Calculated properties

crystal & system & theory & remark & result \\
\hline
GaN(0001), with three Cl for every four top Ga atoms & etch step *GaCl2 + *N + HF(g) + HF(g) → *GaCl2-F + *N-H + HF(g), where F is shared with Ga and Ga (HF splitting its H-F bond over GaCl2 and N, with a second HF as the proton's relay), 1.05 nm² cell & RPBE//r2SCAN+rVV10 & not checked against measurements; a higher saddle may lie on the way; other bonds change too; the polar slab has an unscreened field; the product isn't quite the equation's; the saddle covers only a later part of the step; the saddle covers only part of the step & reverse reaction barrier with an intermediate as the initial state 0.79 eV \\
hydroxylated α-Al2O3(0001), with 15.3 bridging OH per nm² & reaction O-AlMe(OiPr)* + O3 → O-Al(OiPr)(OOOMe)* (oxidant's insertion; following O-H* + AlMe2(OiPr) → O-AlMe(OiPr)* + CH4; the grafted Al is bonded to one O and one OH of the surface), 1.37 nm² cell & r2SCAN+rVV10 & not checked against measurements; a barrierless path may exist; a higher saddle may lie on the way; a lower path may exist; one determinant describes ozone poorly; the saddle covers only a later part of the step; the saddle covers only part of the step; the saddle may be that of another motion & activation energy for the back reaction 2.22 eV \\
bare anatase TiO2(001) & etch step *Ti + *OH + HCl(g) → *Ti-Cl + H2O(g) (HCl turning OH into H2O; once the site has reacted with 1 HCl), 1.28 nm² cell & rev-vdW-DF2//r2SCAN+rVV10 & not checked against measurements; a higher saddle may lie on the way; a lower path may exist; a spin crossing wasn't calculated; other bonds change too; the path doesn't form the gaseous product; the saddle covers only a later part of the step; the saddle covers only part of the step; the surface is metastable, as it has a lower form & E$_a$,rev (from the adsorbed products) 1.75 eV \\
α-cristobalite SiO$_2$(101) with 4.9 single Si-OH groups per nm² & reaction O-SiH(NMe2)2* + NH3 → O-SiH(NH2)(NMe2)* + HNMe2 (co-reactant's ligand exchange; following O-H* + SiH(NMe2)3 → O-SiH(NMe2)2* + HNMe2; the grafted Si is bonded to one O of the surface), 1.63 nm² cell & rev-vdW-DF2//r2SCAN+rVV10 & r2SCAN+rVV10 missed its lab check on barriers; a higher saddle may lie on the way; the saddle covers only a later part of the step; the saddle covers only part of the step; the saddle may be that of another motion & activation energy of the reverse reaction starting from the adsorbed products 0.54 eV \\
O vacancy near the amorphous ZrO$_2$/amorphous Al$_2$O$_3$ interface & 1.9 Å into the amorphous Al2O3 from interface 1, total charge +2, reaction: H in the O vacancy + H on a nearby anion → the vacancy + H2 & HISS & one path at one site in one model; an end point may not be fully relaxed; the products have a lower arrangement; not checked against measurements & barrier height for the reverse reaction 0.13 eV \\
non-defective Hf–O linkage near the a-HfO$_2$/a-SiO$_2$ heterointerface (model 2) & 0.9 Å into the amorphous HfO2 from interface 1, total charge 0, reaction: among the atoms of Hf-O + H2, a step that breaks Hf-O and H-H and forms Hf-O, Hf-H, Hf-O and O-H & RPBE & one path at one site in one model; a more direct path may be much lower; may include a change elsewhere in the stack; the end differs between HSE06 and r2SCAN; not checked against measurements & barrier height for the reverse reaction 0.16 eV \\
H-precovered InN(0001) & reaction Al(CH3)3(g) + H* → Al(CH3)2* + CH4(g) (exchange with a surface group; the molecule's C atom bonds to the surface group's H atom, and the rest of the molecule stays on the surface) at a surface In atom, H on three top atoms in four, 1.30 nm² cell & r2SCAN+rVV10 & not checked against measurements; a carrier lies partly on the slab's underside; the barrier may be largely the molecule's release from another site; the product isn't quite the equation's & activation energy of the reverse reaction starting from the adsorbed products 1.71 eV \\
Si DB with Si_2O backbonding near the HfO$_2$/Si(001) interface & 0.6 Å into the Si from interface 2, the lower (001) face of Si against HfO2, total charge 0, reaction: Si• + H2O → Si-OH + H & LC-ωPBE & one path at one site in one model; the released atom ends up bonded, not free; an end point may not be fully relaxed; more than one step, with one saddle converged; not checked against measurements & barrier height for the reverse reaction 1.55 eV \\